NbO2, sheet by PET-MAD-S 1.6 (machine-learned potential) → lowest optical phonon at the zone centre (negative if imaginary) 282.1 cm⁻¹
CaCd2As2 in P-3m1, +3% biaxial strain in the (0001) plane, other dimensions held by PBE → lowest optical phonon at the zone centre (negative if imaginary) 56.46 cm⁻¹
monoclinic WMoGeSi3 in Cm, No. 8 by PET-MAD-S 1.6 (machine-learned potential) → lowest optical phonon at the zone centre (negative if imaginary) 157.9 cm⁻¹
orthorhombic ordered Hf0.5Ti0.5Si2 in Amm2, No. 38 by PET-OMat-S (machine-learned potential) → lowest optical phonon at the zone centre (negative if imaginary) 142.0 cm⁻¹
trigonal Cd2AsI in P3m1, No. 156 by PBE → lowest optical phonon at the zone centre (negative if imaginary) 30.69 cm⁻¹
CuAu-ordered In0.5Ga0.5Sb in P-4m2, No. 115, uniaxial [100] strain of -1.2% by PBE → lowest optical phonon at the zone centre (negative if imaginary) 41.21 cm⁻¹
zinc blende CdSe in F-43m, No. 216, uniaxial [001] strain of -1.5% by vdW-DF-C09 → lowest optical phonon at the zone centre (negative if imaginary) 177.6 cm⁻¹
tetragonal rutile SnO2, [100]–[001] shear strain: +3.6% by PET-MAD-S 1.6 (machine-learned potential) → lowest optical phonon at the zone centre (negative if imaginary) 114.9 cm⁻¹
trigonal ordered CdS0.5Te0.5 in P3m1, No. 156, (0001) biaxial strain, ε∥ = +3%, ε⊥ = 0 by PBEsol → lowest optical phonon at the zone centre (negative if imaginary) 35.63 cm⁻¹
trigonal ordered ZrS1.5Se0.5 in P3m1, No. 156 by LDA → lowest optical phonon at the zone centre (negative if imaginary) 33.78 cm⁻¹
orthorhombic Lu2YAl3O9 in Cmmm, No. 65 by SevenNet-l3i5 (machine-learned potential) → lowest optical phonon at the zone centre (negative if imaginary) -225.3 cm⁻¹
BP, 2D slab by PET-OMAD-S+D3(BJ) (machine-learned potential) → lowest optical phonon at the zone centre (negative if imaginary) 323.2 cm⁻¹
La2Ag4TlCd in P4/mmm by optB88-vdW → lowest optical phonon at the zone centre (negative if imaginary) -28.47 cm⁻¹
orthorhombic RuFe4 in Fmmm, No. 69 by MACE-MPA-0 (machine-learned potential) → lowest optical phonon at the zone centre (negative if imaginary) -26.60 cm⁻¹
tetragonal ZrNbN2 in P4/mmm, No. 123, (110) plane strained biaxially by -1.2% by SevenNet-l3i5 (machine-learned potential) → lowest optical phonon at the zone centre (negative if imaginary) 113.5 cm⁻¹
trigonal ordered CuS0.5Se0.5 in P3m1, No. 156 by PET-OMat-S (machine-learned potential) → lowest optical phonon at the zone centre (negative if imaginary) -37.93 cm⁻¹